According to ωB97M-V/SMD//B3LYP-D4, the aqueous cleavage of the Cd-Se bond of Cd(OH)(H2O)2-SeH (a cluster model of CdSe) by acid hydrolysis with H3O⁺ (3 further explicit waters, etchant at 1 mol/L, hydrolysis) (remark: this method missed its lab check; a structure keeps a stray imaginary mode; includes the metal's uptake of water; the metal may hold too few waters) has an electronic energy of the transition state relative to the separated reactants (2 Cd-O bonds form and Cd-Se breaks) of -77.4 kJ/mol.

At the ωB97M-V/SMD//B3LYP-D4 level, acid hydrolysis of the Zr–N bond by aqueous H3O⁺ in the ZrF3-NHZr(OH)3 cluster model of an oxidized zirconium nitride surface (3 further explicit waters, etchant at 1 mol/L, hydrolysis) (remark: this method missed its lab check; includes the metal's uptake of water; the metal may hold too few waters; forms with a further bridge, which can be much lower, were left out) shows an electronic energy of the transition state relative to the separated reactants (Zr-N breaks and H transfer) of -204.0 kJ/mol.

At the ωB97M-V/SMD//B3LYP-D4 level, the aqueous cleavage of the Si-Si bond of SiH3-SiH3 (a cluster model of silicon) by water (no further explicit waters, etchant at 1 mol/L, direct path with no adduct) (remark: this method missed its lab check) shows an electronic energy of the transition state relative to the separated reactants (Si-O forms, Si-Si breaks and H transfer) of 149.2 kJ/mol and a relative electronic energy of the product complex (separated reactants set to zero) of -77.2 kJ/mol.